At the PBEsol+DMFT level, a (110) film of MnPt2Al (about 12 Å thick) (remark: not the ground state) shows a largest persistent d-electron local moment in the paramagnet of 4.198 μ_B and a maximum instantaneous local moment of a d shell of 4.263 μ_B. According to LDA, monoclinic NbW3S4Te4 (Pm, #6) has a density of states within about 0.4 eV of the Fermi energy of 0.423 states/eV per atom. According to r²SCAN+rVV10, Si incorporated on the Ge sublattice in tetragonal ThFe2Ge2 (I4/mmm, #139) (1/10 substitution) has a substitution energy of -0.54 eV. According to rVV10, SnGe3PbC5 (R3m) has an average volume per atom of 14.7 Å^3/atom. At the r2SCAN level, the (0001) surface of BaPb3 (R-3m) (14.3 Å film) shows a work function φ of 3.18 eV. According to SG4, the (10-10) hexagonal Y3PtGa3Sn2 surface (P-62m, #189) (film thickness 18.8 Å) has a density of states within about 0.2 eV of the Fermi energy of 0.410 states/eV per atom. According to r2SCAN, the (110) tetragonal WPd5Cu4 surface (P4/mmm, #123) (film thickness 3.9 Å) has a mean nearest-neighbour distance of 2.539 Å, an extent of the slab's atomic coordinates along the surface normal of 2.057 Å and a shortest nearest-neighbor distance of 2.521 Å. At the r²SCAN+D4 level, a neutral vacant Ga site (site 6 of 7) in monoclinic Ga7P2As2Sb3 (Cm, #8) (cell size N_atoms = 42) (remark: doubtful) shows a total spin magnetic moment of the cell of 0.333 μ_B and a largest atomic spin magnetic moment of 0.061 μ_B. According to SevenNet-l3i5 (machine-learned potential), a neutral F interstitial in Ca2OsInO6 (P21/c) (40-atom cell, from the pure elements) (remark: not the ground state) has an energy of formation of -1.09 eV. According to BLYP, the (11-20) rhombohedral MoGeO2 surface (R-3m, #166) (film thickness 4.2 Å) (remark: doubtful) has a density of states within about 0.2 eV of the Fermi energy of 0.497 states/eV per atom. According to optPBE-vdW, WSiGe (Cmmm) has a density of states within about 0.4 eV of the Fermi energy of 0.199 states/eV per atom. At the HSE12s level, the (110) tetragonal FeCo3Ga2 surface (P4/mmm, #123) (film thickness 4.0 Å) shows a largest atomic spin magnetic moment of 3.428 μ_B.